First-principles data

Compound & Theory & Remark & Site-to-site jump frequency per path along the second-easiest direction at 25 °C [s⁻¹] & Site-to-site jump frequency per path along the second-easiest direction at 100 °C [s⁻¹] & Site-to-site jump frequency per path along the second-easiest direction at 250 °C [s⁻¹] & Site-to-site jump frequency per path along the second-easiest direction at 400 °C [s⁻¹] \\
\hline
single In adatom on clean GaN(10$\bar{1}$0) & transition-state theory on HSE06//r²SCAN+rVV10 & the same calculation in r2SCAN+rVV10 missed its lab check on barriers; the prefactor is assumed, and may be tenfold off & 0.035 & 32 & 82000 & 6.8e+06 \\